Computed values

With HSE06, we obtain for titanium substituting for silicon paired with a silicon antisite on the nitrogen site in beta-silicon nitride (charge 0, spin 1/2, on the N site with 3 Si at a mean 1.73 Å, about Cs symmetry, nucleus: Si with 3 N at 1.73 to 1.82 Å and 1 Ti at 2.32 Å, 2.32 Å from the atom with the most spin) (remark: the isotropic part lacks core polarization) a ²⁹Si HFC A$_{xx}$ (principal value of smallest magnitude) of 65.5 MHz, an intermediate-magnitude principal value of the ²⁹Si hyperfine tensor of 67.3 MHz and a ²⁹Si A-tensor eigenvalue of greatest magnitude of 75.0 MHz.
With HSE06, we obtain for sulfur substituting for oxygen paired with boron substituting for silicon in α-quartz silica [P3$_{2}$21, trigonal] (charge +2, spin 1/2, about C1 symmetry, nucleus: Si with 3 O at 1.58 to 1.60 Å and 1 S at 2.36 Å, 2.36 Å from the atom with the most spin) (remark: the isotropic part lacks core polarization) a ²⁹Si HFC A$_{xx}$ (principal value of smallest magnitude) of 18.5 MHz, an intermediate-magnitude principal value of the ²⁹Si hyperfine tensor of 19.1 MHz and a ²⁹Si A-tensor eigenvalue of greatest magnitude of 21.1 MHz.
Calculations on boron substituting for carbon paired with arsenic substituting for silicon in 4H-silicon carbide (4H polytype, charge +1, spin 1/2, on the quasi-cubic site of C and the quasi-cubic site of Si, about C1 symmetry, nucleus: Si with 4 C at 1.88 to 1.91 Å, 4.77 Å from the atom with the most spin) with HSE06 (remark: probably depends on the cell's size; rough, as it's sensitive to the k-mesh; the isotropic part lacks core polarization) yield a ²⁹Si HFC A$_{xx}$ (principal value of smallest magnitude) of 4.39 MHz, an intermediate-magnitude principal value of the ²⁹Si hyperfine tensor of 14.8 MHz and a ²⁹Si A-tensor eigenvalue of greatest magnitude of 15.4 MHz.
Calculations on a beryllium interstitial in diamond cubic silicon (charge +1, spin 1/2, about D3d symmetry, nucleus: Si with 4 Si at 2.35 to 2.36 Å, 3.56 Å from the atom with the most spin, mean of 6 alike) with HSE06 (remark: the isotropic part lacks core polarization) yield a ²⁹Si HFC A$_{xx}$ (principal value of smallest magnitude) of -26.8 MHz, an intermediate-magnitude principal value of the ²⁹Si hyperfine tensor of -26.9 MHz and a ²⁹Si A-tensor eigenvalue of greatest magnitude of -32.1 MHz.
With HSE06, we obtain for silicon substituting for zirconium paired with lanthanum substituting for zirconium in monoclinic zirconia [P2$_{1}$/c, monoclinic] (charge 0, spin 1/2, about C1 symmetry, nucleus: Si with 4 O at 1.63 to 1.69 Å, part of the defect, 3.07 Å from the atom with the most spin) (remark: a lower, rearranged state exists; the isotropic part lacks core polarization) a ²⁹Si HFC A$_{xx}$ (principal value of smallest magnitude) of 8.86 MHz, an intermediate-magnitude principal value of the ²⁹Si hyperfine tensor of 9.74 MHz and a ²⁹Si A-tensor eigenvalue of greatest magnitude of 10.4 MHz.
Calculations on phosphorus substituting for silicon paired with aluminum substituting for silicon in sinoite (disilicon dinitride oxide) (charge +1, spin 1/2, about C1 symmetry, nucleus: Si with 1 O at 1.62 Å and 3 N at 1.70 to 1.76 Å, 1.76 Å from the atom with the most spin) with HSE06 (remark: the isotropic part lacks core polarization) yield a ²⁹Si HFC A$_{xx}$ (principal value of smallest magnitude) of 25.0 MHz, an intermediate-magnitude principal value of the ²⁹Si hyperfine tensor of 25.1 MHz and a ²⁹Si A-tensor eigenvalue of greatest magnitude of 25.6 MHz.
With HSE06, we obtain for gold substituting for silicon in zinc-blende Si$_{0.5}$Ge$_{0.5}$ (an ordered alloy, charge 0, spin 1/2, about Cs symmetry, nucleus: Si with 4 Ge at 2.35 to 2.40 Å, 4.78 Å from the atom with the most spin) (remark: not the lowest state that a search found; the ground state is unsure; sensitive to the k-mesh; rough, as it's sensitive to the k-mesh; the isotropic part lacks core polarization) a ²⁹Si HFC A$_{xx}$ (principal value of smallest magnitude) of 7.09 MHz, an intermediate-magnitude principal value of the ²⁹Si hyperfine tensor of 7.35 MHz and a ²⁹Si A-tensor eigenvalue of greatest magnitude of 12.6 MHz.
Calculations on a vacancy on the oxygen sublattice paired with phosphorus substituting for silicon in tetragonal ZrSiO$_{4}$ (zirconium silicate) [I4$_{1}$/amd, tetragonal] (charge 0, spin 1/2, about Cs symmetry, nucleus: Si with 4 O at 1.63 Å, 3.62 Å from the atom with the most spin) with HSE06 (remark: the isotropic part lacks core polarization) yield a ²⁹Si HFC A$_{xx}$ (principal value of smallest magnitude) of -28.0 MHz, an intermediate-magnitude principal value of the ²⁹Si hyperfine tensor of -28.1 MHz and a ²⁹Si A-tensor eigenvalue of greatest magnitude of -30.6 MHz.
Calculations on manganese substituting for hafnium in zircon-type hafnium silicate (charge -2, spin 5/2, about D2d symmetry, nucleus: Si with 4 O at 1.60 to 1.64 Å, 3.61 Å from the atom with the most spin, mean of 4 alike) with HSE06 (remark: the isotropic part lacks core polarization) yield a ²⁹Si HFC A$_{xx}$ (principal value of smallest magnitude) of -1.80 MHz, an intermediate-magnitude principal value of the ²⁹Si hyperfine tensor of -1.84 MHz and a ²⁹Si A-tensor eigenvalue of greatest magnitude of -3.03 MHz.
Calculations on silicon substituting for gallium paired with manganese substituting for gallium in α-gallium nitride (charge +1, spin 2, about Cs symmetry, nucleus: Si with 4 N at 1.75 to 1.79 Å, part of the defect, 3.2 Å from the atom with the most spin) with HSE06 (remark: the isotropic part lacks core polarization) yield a ²⁹Si HFC A$_{xx}$ (principal value of smallest magnitude) of -2.09 MHz, an intermediate-magnitude principal value of the ²⁹Si hyperfine tensor of -2.54 MHz and a ²⁹Si A-tensor eigenvalue of greatest magnitude of -3.68 MHz.